PBE run on Fe2O3 (C2) finished: calculated bandgap = 0.00 eV [expt.: Fe2O3 (α): band gap 2.2 eV (300 K, indirect)]
r²SCAN+rVV10 run on orthorhombic Na2Hg3S4 (Ibam) finished: calculated bandgap = 1.60 eV